First-principles data

TiTlCsF₆ in P3m1 | WC (remark: doubtful: it includes the strain energy of another functional's geometry) | energy of mixing from Tl2TiF6 and Cs2TiF6 in the P-3m1 structure: 3.323 meV/atom